First-principles data

With rev-vdW-DF2, we obtain for the decomposition of adsorbed Al(N(CH3)2)Cl to surface-bound Al(N(CH3)2) and an adsorbed chlorine atom on the Al/Co-terminated (110) surface of CoAl a Al-Cl distance in the transition state (breaking bond) of 2.63 Å, a magnitude of the transition state's imaginary frequency (rigid slab) of 81 cm-1, a net Bader charge on the adsorbate in the transition state of 0.28 e and a zero-point correction to the forward barrier of -0.02 eV.